Simulation summary

Formula & Case & Method & Remark & Vertical ionization energy from occupied level 19 (counted from the HOMO, degenerate levels as one) [eV] & Vertical ionization energy from occupied level 20 (counted from the HOMO, degenerate levels as one) [eV] & Vertical ionization energy from occupied level 21 (counted from the HOMO, degenerate levels as one) [eV] & Vertical ionization energy from occupied level 22 (counted from the HOMO, degenerate levels as one) [eV] & Vertical ionization energy from occupied level 23 (counted from the HOMO, degenerate levels as one) [eV] & Vertical ionization energy from occupied level 24 (counted from the HOMO, degenerate levels as one) [eV] \\
\hline
gaseous Y(iPr-fmd) & name: (N,N'-diisopropylformamidinato)yttrium & G0W0@ωB97X-D3(BJ)//ωB97X-D3(BJ) & not checked against measurements & 22.5 & 23.9 & 25.1 & 27.2 & 29.1 & 32.7 \\